First-principles data

Ag2TaNbO6 (R3) / r²SCAN / magnetic moment: 0.0 μB/atom
Cs3As7 (P1) / r²SCAN / magnetic moment: 0.0 μB/atom
Sr₃GeS₄ (Cm) / r²SCAN+rVV10 / magnetic moment: 0.0 μB/atom
BiAgLu₂Te₂ (P3̄m1) / r²SCAN+rVV10 / magnetic moment: 0.0 μB/atom
Zn₄₄Ba₅P₁₀ (Cmmm) / r²SCAN / magnetic moment: 0.0 μB/atom
CsWO₄H (P2₁/c) / GGA-PBEsol / magnetic moment: 0.0 μB/atom
Sr2ThS3 (C2/m) / r²SCAN / magnetic moment: 0.0 μB/atom
BeCsH₃ (Pnma) / r²SCAN+rVV10 / magnetic moment: 0.0 μB/atom
W₃HfN (P4/nmm) / r²SCAN / magnetic moment: 0.0 μB/atom
hexagonal silver oxide / r²SCAN+rVV10 (remark: the magnetic order is undecided) / magnetic moment: 0.1 μB/atom
BeZnTe₂ (Pmc2₁) / r²SCAN+rVV10 / magnetic moment: 0.0 μB/atom
SbF3 (C2/m) / r²SCAN+rVV10 / magnetic moment: 0.0 μB/atom
Pt2Sc2O7 (Fd-3m) / r²SCAN / magnetic moment: 0.0 μB/atom
cubic perovskite cesium magnesium fluoride / r²SCAN / magnetic moment: 0.0 μB/atom
molybdenum sulfide selenide (R3m) / r²SCAN+rVV10 / magnetic moment: 0.0 μB/atom
Tb₄Si₃O₁₂ (I4̄3d) / r²SCAN (remark: 4f moments left out) / magnetic moment: 0.0 μB/atom
SnGaNi₃S₂ (R3̄m) / r²SCAN / magnetic moment: 0.0 μB/atom
HgZr₂N (P6₃/mmc) / r²SCAN / magnetic moment: 0.0 μB/atom
cesium metaarsenite (Pbcm) / r²SCAN+rVV10 / magnetic moment: 0.0 μB/atom
Li2Rh2Se3S (P3m1) / r²SCANh / magnetic moment: 0.0 μB/atom
Ca3AgAl5 (P-3m1) / GGA-PBEsol / magnetic moment: 0.0 μB/atom
Zn₅Y (P6/mmm) / r²SCAN / magnetic moment: 0.0 μB/atom
Al₂NaKTe₄ (I422) / r²SCAN+rVV10 / magnetic moment: 0.0 μB/atom
ScAl3O6 (C222) / r²SCAN / magnetic moment: 0.0 μB/atom